First-principles data

r²SCAN molecular dynamics run on fluorinated monoclinic HfO2(-111), with 18.3 F per nm², then modified (O replaced by 2 F: 2.3 per nm²), recoil ejection of HfF4 from the surface, kick along the outward normal to the group HfF4 as a whole with ligands that it shared with its neighbours, which has 3 Hf-F and 2 F-Hf bonds to the surface and whose Hf lies 1.52 Å below the highest atom, 1.31 nm² cell at 0 K, one trajectory after a recoil of 10.42 eV (remark: may be off, as the trajectory didn't conserve energy well) finished: largest force drawing HfF₄ back toward the surface = 5.06 eV/Å, HfF₄ rise at max. force = 0.77 Å, polar ejection angle θ of HfF₄ at the moment of escape = 55 °, translational kinetic energy of HfF₄ parallel to the surface at the moment of escape = 1.09 eV, internal kinetic energy of HfF₄ at the moment of escape = 1.77 eV, Ek(slab) when the HfF₄ gets clear of the surface = 2.10 eV